Calculations on a Ga dangling bond (backed by three N) with added H near the interface of SiO2 on the polar faces of Al0.25Ga0.75N (in Al0.25Ga0.75N, 0.5 Å from the metal-polar Al0.25Ga0.75N(0001)/SiO2 interface (no. 1)) with r2SCAN (remark: one site in one model; a lower structure may be missing; the passivant doesn't stay bonded at the defect; the defect moves or rebonds away from this site; not checked against measurements) yield a binding energy (positive if bound) relative to a free H atom (Fermi level at the VBM of Al0.25Ga0.75N) of 3.59 eV.

Calculations on O_i in an amorphous-SiO2 stack bounded by Mo(110) electrodes, with 1.8 more O atoms per nm² (1.4 Å from the outermost atomic plane of the electrode at interface 2, 8.9×10¹³ cm⁻²) with HSE06 (remark: one site in one model) yield a number of Bader electrons that the electrode gains from the defect of 0.19 and a Bader charge of the O atom of -1.52 e.